Calculated properties

Cs2CdSnBr6 (space group Fm-3m, #225) (at the lattice parameters of Cs2CdSnCl6) was studied in HSE, where its theoretical min. direct gap equals 2.586 eV.

Cd3SnS4 (space group I-42m, #121) (at the lattice parameters of Cd3SnSe4) was studied in DD-RSH-CAM, where its theoretical min. direct gap equals 2.721 eV.

alpha-NaFeO2-type SrHfN2 ((0001) biaxial strain, ε_∥ = +2%, ε_⊥ = 0) was studied in TASK, where its theoretical min. direct gap equals 1.905 eV.

CsAuS3 (space group C2/c, #15) was studied in HSE, where its theoretical min. direct gap equals 3.037 eV.

magnesium orthosilicate (space group P-3m1, #164) was studied in HSE, where its theoretical min. direct gap equals 6.684 eV. In the lab, Mg2SiO4 (forsterite, Pnma) shows a band gap of 8.7 eV (300 K, normal-incidence specular reflectance).

ordered Mg0.25Cd0.75S0.75Te0.25 (space group Pmn2_1, #31) was studied in DD-PBE0, where its theoretical min. direct gap equals 2.579 eV.

wurtzite aluminum nitride (space group P6_3mc, #186) (shear strain of +1.5% between the [1-100] and [11-20] directions) was studied in HSE, where its theoretical min. direct gap equals 5.619 eV. When unstrained AlN (wurtzite, P63mc) is measured, the band gap is 6.2 eV (298 K).

SbTe2 (space group C2/m, #12) was studied in HISS+SOC, where its theoretical min. direct gap equals 0.648 eV.

Within TASK, MgTiO3 (space group Cmcm) is found to have a theoretical min. direct gap of 2.955 eV. When MgTiO3 (geikielite, R-3) is measured, the band gap is 3.7 eV.

Within r²SCAN-L, CaMg2Bi2 (space group P-3m1, #164) (under 2 GPa) is found to have a theoretical min. direct gap of 1.251 eV.

1T-hafnium disulphide (shear strain of +3% between the [1-100] and [11-20] directions) was studied in LDA (VWN), where its theoretical min. direct gap equals 1.633 eV.

ordered Cd0.25Hg0.25Zn0.5Te (space group I-4, #82) was studied in GW (G₀W₀@PBEsol), where its theoretical min. direct gap equals 1.186 eV.